First-principles data

[PET-OMat-S (machine-learned potential)] MoCoGa (space group No. 107): bulk modulus = 185 GPa
[GGA-PBEsol] Zr₃Fe₂Cu (space group No. 123): bulk modulus = 156 GPa
[PET-MAD-S 1.6+D3(BJ) (machine-learned potential)] LiBi₃O₄At₂ (space group No. 38): bulk modulus = 49 GPa
[SevenNet-l3i5 (machine-learned potential)] CsZnCdBO₃Cl₂ (space group No. 146): bulk modulus = 24 GPa
[GGA-PBEsol] Ga₅NPAs₃ (space group No. 44): bulk modulus = 84 GPa
[GGA-PBEsol] YPt₂Ge (space group No. 194): bulk modulus = 152 GPa
[HSE] LaYSi₂ (space group No. 38): bulk modulus = 79 GPa
[SevenNet-l3i5 (machine-learned potential)] Fe₂Sn₃Pb (space group No. 42): bulk modulus = 74 GPa
[r²SCAN] K₃NbO₂Se₂ (space group No. 42): bulk modulus = 15 GPa
[MACE-MPA-0 (machine-learned potential)] Hf₄PdPtNi₂Si₄ (space group No. 6): bulk modulus = 160 GPa
[GGA-PBEsol] RhCu₄Zn₅ (space group No. 123): bulk modulus = 147 GPa
[MACE-MPA-0 (machine-learned potential)] MgYPd₅P₂ (space group No. 123): bulk modulus = 126 GPa